{"formula": "AgInSe2", "sg": "Cmmm", "xc": "r2SCAN+rVV10", "magnetization M [μB per atom]": 0.00}
{"formula": "InS₄", "sg": "I-4", "xc": "hybrid DFT (HSE06)", "magnetization M [μB per atom]": 0.00}
{"formula": "BaPr5P4", "sg": "R-3m", "xc": "r2SCAN+rVV10", "remark": "4f moments left out", "magnetization M [μB per atom]": 0.00}
{"formula": "Ge5Si7As2", "sg": "P3m1", "xc": "r2SCAN+D4", "magnetization M [μB per atom]": 0.00}
{"formula": "monoclinic Cu₂SiS₃", "xc": "DFT (r2SCAN)", "magnetization M [μB per atom]": 0.00}
{"formula": "Al₂SiS", "sg": "I-42d", "xc": "hybrid DFT (HSE06)", "magnetization M [μB per atom]": 0.00}
{"formula": "BiCuSe2", "sg": "Pnma", "xc": "DFT (r2SCAN)", "magnetization M [μB per atom]": 0.00}
{"formula": "In₄LaRbI₈", "sg": "Pnnm", "xc": "r2SCAN+rVV10", "magnetization M [μB per atom]": 0.00}
{"formula": "Ba2Sn", "sg": "P63/mmc", "xc": "hybrid DFT (HSE06)", "magnetization M [μB per atom]": 0.00}
{"formula": "rock salt yttrium monotelluride", "sg": "Fm-3m", "xc": "DFT (PBEsol)", "magnetization M [μB per atom]": 0.00}
{"formula": "Ti₁₈Sc₁₇N₃₆", "sg": "I-4m2", "xc": "DFT (PBEsol)", "magnetization M [μB per atom]": 0.00}
{"formula": "Li2CaSi4S4", "sg": "P-3m1", "xc": "r2SCAN+rVV10", "magnetization M [μB per atom]": 0.00}
{"formula": "NiCoFe₂", "sg": "Fm-3m", "xc": "DFT (r2SCAN)", "magnetization M [μB per atom]": 2.20}
{"formula": "Lu₂Sc₂SiBiTe₂", "sg": "Cmmm", "xc": "DFT (r2SCAN)", "magnetization M [μB per atom]": 0.00}
{"formula": "gallium(III) telluride", "sg": "I-42d", "xc": "r2SCAN+rVV10", "magnetization M [μB per atom]": 0.00}
{"formula": "InBiS₂", "sg": "P6₃/mcm", "xc": "DFT (PBEsol)", "magnetization M [μB per atom]": 0.00}
{"formula": "Ni₂MnSc", "sg": "P4/mmm", "xc": "DFT (r2SCAN)", "magnetization M [μB per atom]": 1.09}
{"formula": "Sn₇Ba₄K₂Sb₂O₂₄", "sg": "P-1", "xc": "DFT (r2SCAN)", "magnetization M [μB per atom]": 0.00}
{"formula": "PdHfGe", "sg": "F-43m", "xc": "DFT (r2SCAN)", "magnetization M [μB per atom]": 0.00}
{"formula": "Ag2Sc3AsTe4", "sg": "R-3m", "xc": "r2SCAN+rVV10", "magnetization M [μB per atom]": 0.00}
{"formula": "WTiO₅", "sg": "P-1", "xc": "r2SCAN+U", "magnetization M [μB per atom]": 0.00}
{"formula": "SiSF₈", "sg": "P-4", "xc": "HSE06+D3", "magnetization M [μB per atom]": 0.00}
{"formula": "WTaSrNaO₆", "sg": "P4mm", "xc": "DFT (r2SCAN)", "magnetization M [μB per atom]": 0.00}
{"formula": "Sr2AgSc2Ge2VO12", "sg": "I41/acd", "xc": "DFT (PBEsol)", "magnetization M [μB per atom]": 0.00}